V4Mn5Ga (P4/mmm)
functional: r²SCAN
E_f: -0.25 eV atom⁻¹